a neutral Y atom interacting with a neutral Os atom in vacuum (lowest state found, impact parameter b = 0, vs. E_cm) was studied in scalar-relativistic MP2 (remark: not checked against measurements; lacks spin-orbit coupling, which matters here; far from CCSD(T), as second order isn't enough), where its distance of closest approach at 1 eV equals 1.666 Å, its distance of closest approach at 3 eV equals 1.629 Å and its distance of closest approach at 10 eV equals 1.530 Å.

Within scalar-relativistic r2SCAN, a neutral Ne atom interacting with a neutral Ga atom in vacuum (lowest state found, impact parameter b = 0, vs. E_cm) (remark: not checked against measurements) is found to have a distance of closest approach at 1 eV of 1.928 Å, a distance of closest approach at 3 eV of 1.627 Å, a distance of closest approach at 10 eV of 1.332 Å, a distance of closest approach at 30 eV of 1.097 Å, a distance of closest approach at 100 eV of 0.858 Å and a distance of closest approach at 300 eV of 0.633 Å.

a neutral Mn atom interacting with a neutral Lu atom in vacuum (lowest state found, impact parameter b = 0, vs. E_cm) was studied in scalar-relativistic MP2 (remark: not checked against measurements; far from CCSD(T), as second order isn't enough), where its distance of closest approach at 10 eV equals 1.403 Å and its distance of closest approach at 30 eV equals 1.237 Å.

a neutral Re atom interacting with a neutral Au atom in vacuum (lowest state found, impact parameter b = 0, vs. E_cm) was studied in scalar-relativistic Hartree-Fock (remark: not checked against measurements), where its distance of closest approach at 1000 eV equals 0.777 Å and its distance of closest approach at 3000 eV equals 0.588 Å.

a neutral P atom interacting with a neutral Ta atom in vacuum (lowest state found, impact parameter b = 0, vs. E_cm) was studied in scalar-relativistic MP2 (remark: not checked against measurements; lacks spin-orbit coupling, which matters here), where its distance of closest approach at 1 eV equals 1.671 Å, its distance of closest approach at 3 eV equals 1.621 Å, its distance of closest approach at 10 eV equals 1.499 Å, its distance of closest approach at 30 eV equals 1.300 Å and its distance of closest approach at 300 eV equals 0.802 Å.

a neutral Si atom interacting with a neutral Pt atom in vacuum (lowest state found, impact parameter b = 0, vs. E_cm) was studied in scalar-relativistic ωB97M-V (remark: not checked against measurements; lacks spin-orbit coupling, which matters here), where its distance of closest approach at 1 eV equals 1.604 Å, its distance of closest approach at 3 eV equals 1.556 Å, its distance of closest approach at 10 eV equals 1.442 Å, its distance of closest approach at 30 eV equals 1.272 Å, its distance of closest approach at 100 eV equals 1.038 Å and its distance of closest approach at 300 eV equals 0.809 Å.

a neutral N atom interacting with a neutral Cu atom in vacuum (lowest state found, impact parameter b = 0, vs. E_cm) was studied in scalar-relativistic Hartree-Fock (remark: not checked against measurements), where its distance of closest approach at 3 eV equals 1.464 Å, its distance of closest approach at 10 eV equals 1.219 Å, its distance of closest approach at 30 eV equals 0.977 Å, its distance of closest approach at 100 eV equals 0.730 Å, its distance of closest approach at 300 eV equals 0.543 Å and its distance of closest approach at 1000 eV equals 0.3702 Å.

Within scalar-relativistic MP2, a neutral Cr atom interacting with a neutral Mn atom in vacuum (lowest state found, impact parameter b = 0, vs. E_cm) (remark: not checked against measurements; far from CCSD(T), as second order isn't enough) is found to have a distance of closest approach at 3 eV of 1.527 Å, a distance of closest approach at 10 eV of 1.140 Å and a distance of closest approach at 30 eV of 1.045 Å.

Within scalar-relativistic r2SCAN, a neutral Os atom interacting with a neutral Bi atom in vacuum (lowest state found, impact parameter b = 0, vs. E_cm) (remark: not checked against measurements; lacks spin-orbit coupling, which matters here) is found to have a distance of closest approach at 1 eV of 2.013 Å, a distance of closest approach at 3 eV of 1.936 Å, a distance of closest approach at 10 eV of 1.786 Å, a distance of closest approach at 30 eV of 1.582 Å and a distance of closest approach at 100 eV of 1.307 Å.

Within scalar-relativistic ωB97M-V, a neutral Ti atom interacting with a neutral Re atom in vacuum (lowest state found, impact parameter b = 0, vs. E_cm) (remark: not checked against measurements; lacks spin-orbit coupling, which matters here) is found to have a distance of closest approach at 1 eV of 1.646 Å, a distance of closest approach at 3 eV of 1.563 Å, a distance of closest approach at 10 eV of 1.424 Å, a distance of closest approach at 30 eV of 1.261 Å and a distance of closest approach at 100 eV of 1.045 Å.

a neutral B atom interacting with a neutral In atom in vacuum (lowest state found, impact parameter b = 0, vs. E_cm) was studied in scalar-relativistic PBE0 (remark: not checked against measurements), where its distance of closest approach at 1 eV equals 1.669 Å, its distance of closest approach at 3 eV equals 1.559 Å, its distance of closest approach at 10 eV equals 1.348 Å, its distance of closest approach at 30 eV equals 1.094 Å, its distance of closest approach at 100 eV equals 0.820 Å and its distance of closest approach at 300 eV equals 0.608 Å.

Within scalar-relativistic r2SCAN, a neutral H atom interacting with a neutral Zr atom in vacuum (lowest state found, impact parameter b = 0, vs. E_cm) (remark: not checked against measurements) is found to have a distance of closest approach at 300 eV of 0.3302 Å, a distance of closest approach at 1000 eV of 0.181 Å and a distance of closest approach at 3000 eV of 0.0960 Å.

a neutral P atom interacting with a neutral Sr atom in vacuum (lowest state found, impact parameter b = 0, vs. E_cm) was studied in scalar-relativistic Hartree-Fock (remark: not checked against measurements), where its distance of closest approach at 1000 eV equals 0.524 Å and its distance of closest approach at 3000 eV equals 0.3463 Å.

a neutral N atom interacting with a neutral Cd atom in vacuum (lowest state found, impact parameter b = 0, vs. E_cm) was studied in scalar-relativistic Hartree-Fock (remark: not checked against measurements), where its distance of closest approach at 1 eV equals 2.060 Å, its distance of closest approach at 3 eV equals 1.734 Å, its distance of closest approach at 10 eV equals 1.434 Å, its distance of closest approach at 30 eV equals 1.148 Å, its distance of closest approach at 100 eV equals 0.862 Å and its distance of closest approach at 300 eV equals 0.646 Å.

Within scalar-relativistic MP2, an isolated pair of neutral Pd and Sn atoms (lowest electronic state found, head-on collision, by centre-of-mass energy) (remark: not checked against measurements) is found to have a distance of closest approach at 1000 eV of 0.712 Å.

an isolated pair of neutral P and Pd atoms (lowest electronic state found, head-on collision, by centre-of-mass energy) was studied in scalar-relativistic ωB97M-V (remark: not checked against measurements), where its distance of closest approach at 1000 eV equals 0.541 Å and its distance of closest approach at 3000 eV equals 0.3696 Å.

Within scalar-relativistic r2SCAN, an isolated pair of neutral Ar and Sr atoms (lowest electronic state found, head-on collision, by centre-of-mass energy) (remark: not checked against measurements) is found to have a distance of closest approach at 1000 eV of 0.543 Å and a distance of closest approach at 3000 eV of 0.370 Å.

a neutral Be atom interacting with a neutral Cr atom in vacuum (lowest state found, impact parameter b = 0, vs. E_cm) was studied in scalar-relativistic LDA (remark: not checked against measurements), where its distance of closest approach at 1000 eV equals 0.286 Å and its distance of closest approach at 3000 eV equals 0.1683 Å.

an isolated pair of neutral Ne and Sr atoms (lowest electronic state found, head-on collision, by centre-of-mass energy) was studied in scalar-relativistic CCSD(T) (remark: not checked against measurements), where its distance of closest approach at 1 eV equals 2.133 Å, its distance of closest approach at 3 eV equals 1.826 Å, its distance of closest approach at 10 eV equals 1.517 Å, its distance of closest approach at 30 eV equals 1.225 Å, its distance of closest approach at 100 eV equals 0.911 Å and its distance of closest approach at 300 eV equals 0.684 Å.

Within scalar-relativistic PBE0, a neutral Fe atom interacting with a neutral W atom in vacuum (lowest state found, impact parameter b = 0, vs. E_cm) (remark: not checked against measurements) is found to have a distance of closest approach at 300 eV of 0.840 Å, a distance of closest approach at 1000 eV of 0.638 Å and a distance of closest approach at 3000 eV of 0.4626 Å.

Within scalar-relativistic MP2, an isolated pair of neutral Mo and Ir atoms (lowest electronic state found, head-on collision, by centre-of-mass energy) (remark: not checked against measurements; lacks spin-orbit coupling, which matters here) is found to have a distance of closest approach at 30 eV of 1.373 Å and a distance of closest approach at 100 eV of 1.163 Å.

Within scalar-relativistic PBE0, a neutral Se atom interacting with a neutral Kr atom in vacuum (lowest state found, impact parameter b = 0, vs. E_cm) (remark: not checked against measurements) is found to have a distance of closest approach at 1 eV of 2.444 Å, a distance of closest approach at 3 eV of 1.974 Å, a distance of closest approach at 10 eV of 1.677 Å, a distance of closest approach at 30 eV of 1.412 Å, a distance of closest approach at 100 eV of 1.113 Å and a distance of closest approach at 300 eV of 0.846 Å.

Within scalar-relativistic r2SCAN, a neutral Al atom interacting with a neutral V atom in vacuum (lowest state found, impact parameter b = 0, vs. E_cm) (remark: not checked against measurements; r2SCAN's free V atom has a configuration that isn't the lowest in CCSD(T)) is found to have a distance of closest approach at 1 eV of 1.834 Å, a distance of closest approach at 3 eV of 1.697 Å, a distance of closest approach at 10 eV of 1.436 Å, a distance of closest approach at 30 eV of 1.177 Å and a distance of closest approach at 100 eV of 0.913 Å.

an isolated pair of neutral Lu and Bi atoms (lowest electronic state found, head-on collision, by centre-of-mass energy) was studied in scalar-relativistic r2SCAN (remark: not checked against measurements; lacks spin-orbit coupling, which matters here), where its distance of closest approach at 1 eV equals 2.146 Å, its distance of closest approach at 3 eV equals 2.045 Å, its distance of closest approach at 10 eV equals 1.843 Å, its distance of closest approach at 30 eV equals 1.591 Å and its distance of closest approach at 100 eV equals 1.291 Å.

a neutral Al atom interacting with a neutral La atom in vacuum (lowest state found, impact parameter b = 0, vs. E_cm) was studied in scalar-relativistic LDA (remark: not checked against measurements), where its distance of closest approach at 1 eV equals 1.977 Å, its distance of closest approach at 3 eV equals 1.861 Å, its distance of closest approach at 10 eV equals 1.647 Å, its distance of closest approach at 30 eV equals 1.399 Å, its distance of closest approach at 100 eV equals 1.080 Å and its distance of closest approach at 300 eV equals 0.790 Å.

a neutral O atom interacting with a neutral Cu atom in vacuum (lowest state found, impact parameter b = 0, vs. E_cm) was studied in scalar-relativistic ωB97M-V (remark: not checked against measurements), where its distance of closest approach at 1000 eV equals 0.3863 Å and its distance of closest approach at 3000 eV equals 0.2426 Å.

a neutral B atom interacting with a neutral Ga atom in vacuum (lowest state found, impact parameter b = 0, vs. E_cm) was studied in scalar-relativistic ωB97M-V (remark: not checked against measurements), where its distance of closest approach at 1 eV equals 1.540 Å, its distance of closest approach at 3 eV equals 1.434 Å, its distance of closest approach at 10 eV equals 1.237 Å, its distance of closest approach at 30 eV equals 0.989 Å, its distance of closest approach at 100 eV equals 0.719 Å and its distance of closest approach at 300 eV equals 0.522 Å.

a neutral V atom interacting with a neutral Br atom in vacuum (lowest state found, impact parameter b = 0, vs. E_cm) was studied in scalar-relativistic r2SCAN (remark: not checked against measurements; r2SCAN's free V atom has a configuration that isn't the lowest in CCSD(T)), where its distance of closest approach at 1 eV equals 1.748 Å, its distance of closest approach at 3 eV equals 1.679 Å, its distance of closest approach at 10 eV equals 1.525 Å, its distance of closest approach at 30 eV equals 1.308 Å and its distance of closest approach at 100 eV equals 1.035 Å.

a neutral K atom interacting with a neutral Nb atom in vacuum (lowest state found, impact parameter b = 0, vs. E_cm) was studied in scalar-relativistic r2SCAN (remark: not checked against measurements), where its distance of closest approach at 1 eV equals 2.159 Å, its distance of closest approach at 3 eV equals 1.944 Å, its distance of closest approach at 10 eV equals 1.643 Å, its distance of closest approach at 30 eV equals 1.365 Å, its distance of closest approach at 100 eV equals 1.061 Å and its distance of closest approach at 300 eV equals 0.812 Å.

a neutral Ar atom interacting with a neutral Ni atom in vacuum (lowest state found, impact parameter b = 0, vs. E_cm) was studied in scalar-relativistic LDA (remark: not checked against measurements), where its distance of closest approach at 1000 eV equals 0.4933 Å and its distance of closest approach at 3000 eV equals 0.3294 Å.

a neutral S atom interacting with a neutral Mo atom in vacuum (lowest state found, impact parameter b = 0, vs. E_cm) was studied in scalar-relativistic Hartree-Fock (remark: not checked against measurements), where its distance of closest approach at 1000 eV equals 0.539 Å and its distance of closest approach at 3000 eV equals 0.3673 Å.

Within scalar-relativistic CCSD(T), a neutral Zn atom interacting with a neutral Mo atom in vacuum (lowest state found, impact parameter b = 0, vs. E_cm) (remark: not checked against measurements) is found to have a distance of closest approach at 1000 eV of 0.609 Å and a distance of closest approach at 3000 eV of 0.4328 Å.